Simulation summary

monoclinic Au2Ag8InSb (space group No. 12), pressurized to 10 GPa; r2SCAN meta-GGA; lattice constant a 8.114 Å; lattice constant b 8.071 Å; lattice constant c 6.513 Å; density 12.22 g/cm³; mean distance to the nearest neighbour 2.837 Å; shortest distance from Au to its first shell of neighbours 2.861 Å